Calculated properties

compound  symmetry  functional  remark  result
MnFe4Co3  Pm, monoclinic  DFT-PBEsol  -  volume 11 Å³/atom
GdSn3  P4/mmm  WC  -  density of states within about 0.4 eV of the Fermi level 0.733 states/eV per atom; largest spin moment on one atom 6.896 μB
Mn3Ni3Ge2  Amm2, orthorhombic  DFT-PBE  -  net moment 0.8 μB/atom
HfZrSe2Te2  P2/m, monoclinic  MACE-MPA-0 (machine-learned potential)  doubtful: it relaxed to a cell whose proportions differ from the given one's by over 8%  shear modulus (Hill average) 8.31 GPa; Young's modulus (Hill average) 19.46 GPa; Poisson's ratio (Hill average) 0.171; longitudinal speed of sound in a polycrystal 1.915 km/s; transverse speed of sound in a polycrystal 1.206 km/s; elastic Debye temperature 123.1 K